First-principles data

With r²SCAN, we obtain for Cu2GeSeS2 [Cc] a volume per atom of 19.3 Å³ per atom. Calculations on orthorhombic Pt2Mg5Sr [Immm] with r2SCAN+rVV10 yield a volume per atom of 22.4 Å³ per atom. Calculations on cubic double perovskite lead scandium tantalum oxide with r²SCAN yield a volume per atom of 13.4 Å³ per atom. With r²SCAN, we obtain for Sr7Mg16CdO24 [Fmm2] a volume per atom of 12.1 Å³ per atom.